Calculated properties

a regular Si-O bond near the interface of nitrided SiO2 on 4H-SiC(11-20) (0.7 Å into the amorphous SiO2 from interface 1, total charge 0, reaction: Si-O + H2 → Si-H + H-O) was studied in r²SCAN + transition-state theory with a kT/h prefactor (remark: one path at one site in one model; not checked against measurements), where its log10(kf/s⁻¹) with zero-point energy correction at 125 °C equals -18.5, its log10(kf/s⁻¹) with zero-point energy correction at 400 °C equals -5.5, its log10(k_rev/s⁻¹) with zero-point energy correction at 125 °C equals 7.6 and its log10(k_rev/s⁻¹) with zero-point energy correction at 400 °C equals 10.0. Within HISS + transition-state theory with a kT/h prefactor, an oxygen vacancy close to the Si(001)–SiO2 interface in structural model 2 (1.4 Å into the Si from interface 1, total charge 0, reaction: Si-Si + HF → Si-F + H-Si) (remark: one path at one site in one model; may include a change elsewhere in the stack; not checked against measurements) is found to have a log10(kf/s⁻¹) with zero-point energy correction at 125 °C of -7.0, a log10(kf/s⁻¹) with zero-point energy correction at 400 °C of 1.3, a log10(k_rev/s⁻¹) with zero-point energy correction at 125 °C of -13.3 and a log10(k_rev/s⁻¹) with zero-point energy correction at 400 °C of -2.4. a Ge dangling bond backed by two Si and one Ge near the interface of SiO2 on relaxed Si0.75Ge0.25(001) (1.4 Å into the Si0.75Ge0.25 from interface 1, total charge 0, reaction: Ge• + H2 → Ge-H + H) was studied in r²SCAN+rVV10 + transition-state theory with a kT/h prefactor (remark: one path at one site in one model; the released atom ends up bonded, not free; the reactants have a lower arrangement; the same calculation in HSE06 missed its lab check), where its log10(kf/s⁻¹) with zero-point energy correction at 125 °C equals -0.9 and its log10(kf/s⁻¹) with zero-point energy correction at 400 °C equals 5.0. Within r²SCAN+rVV10 + transition-state theory with a kT/h prefactor, silicon dangling bond with two Si neighbors and one O neighbor, near the interface of a HfO2/SiO2 bilayer on Si(001) (0.6 Å into the Si from interface 1, the upper (001) face of Si against SiO2, total charge 0, reaction: Si-H + HCl → Si-Cl + H2) (remark: one path at one site in one model; not checked against measurements) is found to have a log10(kf/s⁻¹) with zero-point energy correction at 125 °C of -20.3 and a log10(kf/s⁻¹) with zero-point energy correction at 400 °C of -6.5.